- YbNiGa intermetallic [Pnma, #62], (001) facet, 14.7 Å film: PBEsol electron work function 2.91 eV
- Nb4VIr5 intermetallic [P4/mmm, #123], (110) facet, 6.0 Å film: HSE12 electron work function 4.58 eV
- Mo2ReSe6 (molybdenum rhenium selenide) [Cm, #8], atomically thin sheet, 2 layers: HSE06+D3(BJ) electron work function 4.13 eV
- BiSbSeTe2, Br dopant on a Te site (next to 3 Bi) in a sheet, 7.14% Br: PBEsol (remark: doubtful) electron work function 4.05 eV
- Fe5Ir intermetallic [P4/mmm, #123], (101) facet, 8.0 Å film: HSE06 electron work function 3.92 eV
- Fe6Co2N [I4/mmm], (101) surface, 8.2 Å film: PBEsol electron work function 4.89 eV
- LaYSeS [R3m, #160], (11-20) facet, 16.1 Å film: mBEEF electron work function 2.53 eV
- HfAuN, (010) film, about 10 Å thick (on the ordered crystal's own axes), with Hg for the outermost Au: HSE06 (remark: doubtful) electron work function 3.82 eV
- CuWO4 (copper tungsten oxide) [P21/c, #14], (001) facet, 10.5 Å film: PBEsol (remark: not the ground state; doubtful) electron work function 6.41 eV
- LaAuZn2 intermetallic [Cmcm, #63], (001) facet, 10.1 Å film: PBEsol electron work function 3.94 eV
- Cs2Ga3 intermetallic [I4/mmm, #139], (101) facet, 17.3 Å film: r2SCAN electron work function 1.47 eV
- Au8Ag3, (100) film, about 13 Å thick ({510} on the underlying cubic axes): r2SCAN electron work function 4.88 eV
- AgSnMnTe3, (001) film, about 9 Å thick (on the ordered crystal's own axes), with S for the outermost Te: LDA electron work function 5.11 eV
- HfTi2Te6 (hafnium titanium telluride), neutral Hf vacancy in a sheet, 36-atom cell: PBEsol (remark: doubtful) electron work function 5.06 eV
- Ag7Cu3 [P4/mmm], (110) surface, 4.0 Å film: r2SCAN electron work function 4.44 eV
- SrPt2CuSi2 [P-3m1], (10-10) surface, 14.4 Å film: HSEsol electron work function 4.40 eV
- NiSe (nickel selenide) [P42/mnm, #136], (100) facet, 9.6 Å film: r2SCAN electron work function 5.48 eV
- Zn2In3 intermetallic, thin film exposing the (100) face, about 11 Å thick, with Ga for the outermost In: optB86b-vdW electron work function 4.39 eV
- InSb2Te4 [R-3m, #166], atomically thin sheet, 1 layer: r2SCAN+D3(BJ) electron work function 4.62 eV
- BaRhCu2 [R3m], (11-20) surface, 8.6 Å film: PBEsol electron work function 3.22 eV
- Ta2S, sheet: HSE06 electron work function 3.72 eV
- Co2NiAg intermetallic [P4mm, #99], (110) facet, 5.5 Å film: PBEsol electron work function 4.76 eV
- BaInSb [Pnma], (100) surface, 8.2 Å film: r2SCAN electron work function 3.40 eV
- Ti3Ni5 intermetallic [P4/mmm, #123], (110) facet, 6.5 Å film: WC electron work function 3.90 eV
- SrPdAs (strontium palladium arsenide) [P63/mmc, #194], (11-20) facet, 6.4 Å film: r2SCAN electron work function 3.50 eV
- Pd6Sn2Si (palladium tin silicide) [P-62m, #189], (10-10) facet, 6.0 Å film: vdW-DF-cx electron work function 4.49 eV
- LaRu2GeSi [I4mm], (100) surface, 4.2 Å film: PBEsol electron work function 4.20 eV
- BaRh2Sb (barium rhodium antimonide) [R-3m, #166], (11-20) facet, 4.5 Å film: r2SCAN electron work function 3.63 eV
- Ag4Cu3 intermetallic [I4mm, #107], (100) facet, 4.2 Å film: LDA (remark: doubtful) electron work function 4.34 eV
- Sc5Ag4Zn intermetallic [P4/mmm, #123], (110) facet, 9.5 Å film: r2SCAN electron work function 3.72 eV
- Hf4NbC2N3 [I4mm, #107], (110) facet, 9.0 Å film: r2SCAN electron work function 2.49 eV
- YPd2Sn intermetallic, thin film exposing the (110) face, about 7 Å thick, with Rh for the outermost Pd: LDA electron work function 4.02 eV